Task: estimate the r2SCAN result for Co₂AlGa intermetallic (Fm3̄m, #225) (on the lattice of Co2MnGa).
Answer: electronic density of states near the Fermi level (within about 0.2 eV) 0.479 states/eV per atom, Fermi velocity averaged over the Fermi surface 3.615 10⁵ m/s, spin polarisation near the Fermi level 61.62 %, G_Hill 70.96 GPa, VRH Young's modulus 189.7 GPa and elastic stiffness coefficient c11 223.9 GPa

Task: estimate the SCAN result for CsI₆RbTe (F4̄3m, #216) (+3% uniaxial strain along [001]) (remark: doubtful).
Answer: hole eff. mass (directional harmonic avg.) 0.750 m_e

Task: estimate the rigid-ion Morse (force field) result for GeMg₄O₈Si (P3m1, #156).
Answer: G_Hill 49.33 GPa, VRH Young's modulus 128.7 GPa, elastic stiffness coefficient c11 145.8 GPa, elastic stiffness coefficient c12 80.87 GPa, elastic stiffness coefficient c13 64.84 GPa and elastic stiffness coefficient c33 311.9 GPa

Q: What does GW (G₀W₀@PBE) give for Al₃As₂Sb (P3m1, #156) (-1.5% uniaxial strain along [0001])?
A: The computed band gap is 1.33 eV.

Q: What does PBE give for cubic perovskite O₃RuSr?
A: The magnetization M is 0.36 Bohr magnetons per atom.
In the lab, O3RuSr (orthorhombic perovskite, Pnma) shows a saturation moment per atom of 0.28 μB.

Q: What does PW91 give for pyrite-type PdSe₂ (-1.5% biaxial strain in the (111) plane)?
A: The computed band gap is 0.00 eV.
When unstrained PdSe2 (Pbca) is measured, the band gap is 0.4 eV (thermal gap).

Q: What does GFN1-xTB (tight binding) give for S₇SeW₄ (P3m1, #156) (remark: doubtful: it relaxed to a cell whose proportions differ from the given one's by over 8%)?
A: The electron effective mass m* is 0.60 m_e.

Q: What does PBE give for the indium gold antimonide InAuSb₂ (P4̄m2, #115) (remark: doubtful)?
A: The unit-cell parameter c is 6.205 Å.

Task: estimate the PBEsol result for AgAlO2 (Pna21) (+2.4% biaxial strain in the (010) plane).
Answer: largest Ag–ligand distance in the first coordination shell 2.515 Å and strain along the (010) plane normal -2.672 %

Q: What does rev-vdW-DF2 give for the barium nickel germanide Ba₂Ni₅Ge₄ (C2/m, #12) (+1.6% biaxial strain in the (010) plane)?
A: The electronic density of states near the Fermi level (within about 0.4 eV) is 0.601 states/eV per atom.

Q: What does PBEsol give for GaAlP2 (P-4m2)?
A: The G_Hill is 49.24 GPa, the VRH Young's modulus is 124.0 GPa, the elastic stiffness coefficient c11 is 161.0 GPa, the elastic stiffness coefficient c12 is 33.41 GPa and the elastic stiffness coefficient c13 is 63.15 GPa.

Task: estimate the rVV10 result for C₃Ge₂Si₄Ta (P3m1, #156) (at 1 GPa).
Answer: computed band gap 0.00 eV

Task: estimate the PBEsol result for WMoO6 (P4mm) (+2% biaxial strain in the (001) plane).
Answer: average volume per atom 14.2 A^3/atom

Task: estimate the LDA result for IrCo intermetallic (R3̄m, #166) (remark: not the ground state).
Answer: electronic density of states near the Fermi level (within about 0.2 eV) 1.488 states/eV per atom, Fermi velocity averaged over the Fermi surface 3.793 10⁵ m/s, spin polarisation near the Fermi level -3.98 % and largest atomic spin magnetic moment 1.273 μB

Task: estimate the PBE result for a 2D sheet of PbS₂Se₂Sn₃ (+3% biaxial strain in its plane) (remark: doubtful).
Answer: conduction band minimum below the vacuum level 3.19 eV

Task: estimate the WC result for the indium gallium antimonide InGaSb₂ (F4̄3m, #216).
Answer: E_f -0.08 eV per atom

Q: What does LDA give for Hf₃N₈Si₃ (P6̄, #174)?
A: The electron effective mass m* is 0.46 m_e.

Q: What does B3LYP give for Na2La2Sn3O10 (I4/mmm)?
A: The computed band gap is 3.79 eV.

Task: estimate the PBE result for MnRu₂Co intermetallic (Imm2, #44).
Answer: E_f 0.17 eV per atom

Q: What does PBE give for C (Fd3̄m, #227) (+1% biaxial strain in the (001) plane)?
A: The static dielectric constant κ is 5.9.
Experimentally, unstrained C (diamond, Fd-3m) has a static permittivity of 5.66 (single crystal, at 1 kHz).

Task: estimate the LDA result for Br₄Cs₆O (R3̄c, #167).
Answer: electron effective mass m* 0.32 m_e

Q: What does RPBE give for antifluorite Na₂S (+1.6% biaxial strain in the (001) plane, other dimensions held)?
A: The lowest Γ-point phonon frequency excluding acoustic modes (imaginary reported as negative) is 175.4 1/cm.

Q: What does CHGNet 0.3.0 (machine-learned potential) give for chalcopyrite As₂GeZn (-3% uniaxial strain along [001])?
A: The strain energy per atom is 0.900 meV per atom and the uniaxial stress σ (positive in tension) is -0.339 GPa.

Q: What does PET-OMAD-S (machine-learned potential) give for the magnesium zinc oxide MgZnO₂ (Pmn2₁, #31) (-2% biaxial strain in the (001) plane)?
A: The strain energy per atom is 6.299 meV per atom and the average in-plane normal stress (+ tensile, − compressive) is -4.176 GPa.